Q: What does ωB97M-V/SMD//B3LYP-D4 give for the first intermediate in the aqueous cleavage of the Hf-O bond of Hf(OH)3-OTi(OH)3 (a cluster model of doped or mixed HfO2) by HF with H3O⁺ (3 further explicit waters, etchant at 1 mol/L, its parts already together, a path on which the metal first binds the new group; at this point: with the bond whole and a new group other than water on the metal)?
A: The Hf-O WBO (bond to leaving group) is 0.56.

Q: What does HSE06 (relaxed in HSE06) give for O-site N in amorphous Ga-Zn mixed oxide ([Ga]:[Zn] = 1:1) (4-fold O site, pre-defect distances 1.85/1.89 Å to Ga and 2.12/2.25 Å to Zn) (remark: a learned potential made the glass; not checked against measurements, and a related check on crystals missed; one site in one model)?
A: The (1+/0) thermodynamic transition level below the conduction band edge is 1.84 eV, the (0/1-) thermodynamic transition level below the conduction band edge is 1.30 eV, the (1+/1-) thermodynamic transition level above the valence band edge is 1.29 eV, the (1+/0) thermodynamic transition level above the valence band edge is 1.02 eV and the (0/1-) thermodynamic transition level above the valence band edge is 1.56 eV.

Task: estimate the r2SCAN+rVV10 result for the reaction O-SiH2(SiH3)* + O3 → O-SiH(SiH3)(OOOH)* (oxidant's insertion; following O-H* + Si3H8 → O-SiH2(SiH3)* + SiH4; the grafted Si is bonded to one O of the surface) on hydroxylated α-cristobalite SiO2(101) with 4.9 single silanols per nm² (A = 1.63 nm² per surface cell) (remark: not checked against measurements).
Answer: adsorption energy prior to reaction, negative for binding -0.39 eV, E(product) − E(separated reactants) -3.73 eV and product energy referenced to the separated reactants, at the energetically preferred site found -3.98 eV

Q: What does DFT (r2SCAN) give for an ordered alloy formed by replacing 1 out of every 8 Ga atoms with Mn in GaAs (F-43m) (neutral Ga7MnAs8 supercell, space group F-43m, (111)[11-2] shear, all other stress components relaxed)?
A: The total magnetic moment per 16-atom cell at 35% shear strain is 4.08 μ_B, the total magnetic moment per 16-atom cell at 35.9% shear strain is 4.08 μ_B, the total magnetic moment per 16-atom cell at 36.8% shear strain is 4.06 μ_B and the total magnetic moment per 16-atom cell at 38.5% shear strain is 4.03 μ_B.

Q: What does r2SCAN+rVV10 give for the etch reaction SnF4(s) + 2 H2O(g) → SnF2(OH)2(g) + 2 HF(g) of SnF4 (bulk) (I4/mmm)?
A: The overall reaction energy per atom removed is 2.60 eV.

Q: What does DFT (r2SCAN) give for N_{O} in cubic Y2O3 (Ia-3) (total magnetization (μB): 0 for q = +1, 1 for q = 0) (remark: one charge is never the lowest (negative U); the spin is unsure; the host also self-traps holes; such energies were too low in their lab check)?
A: The optical ionization energy (vertical) for hole detrapping from charge +1 is 4.65 eV.

Q: What does harmonic transition-state theory on r2SCAN+rVV10//rev-vdW-DF2 give for ZrCl3* → ZrCl2* + Cl* on the Al-terminated D0₂₃ ZrAl3(110) surface (remark: the same calculation in rev-vdW-DF2 missed its lab check on barriers)?
A: The log₁₀ of the forward rate constant kf (s⁻¹) at 200 °C is 8.0, the log₁₀ of the forward rate constant kf (s⁻¹) at 300 °C is 8.8, the log₁₀ of the forward rate constant kf (s⁻¹) at 400 °C is 9.3 and the lg(k_rev/s⁻¹) at 300 °C, site-normalised, unit coverages is 6.6.

Q: What does DD-r2SCAN + one-dimensional multiphonon theory with HSE06 coupling give for Sr_{Hf} in ferroelectric orthorhombic HfO2 (net magnetization 2 μB (q = +2), 1 μB (q = +1), metastable geometry for q = +1) (remark: the same atoms are lower as another defect; from an extrapolated curve; such values missed their lab check badly, and real capture can be far faster)?
A: The σp (direct multiphonon, 300 K, q = +1) is 1.3e-16 cm².